formula & space group & theory & result \\
\hline
Cu2 S2 Se2 Ti1 Zn1 & #42 & DFT (LDA) & E_f -0.6 eV atom⁻¹ \\
Bi1 Br1 Ca1 Se2 & #12 & DFT-PBEsol & mean atomic volume 29 Å³/atom \\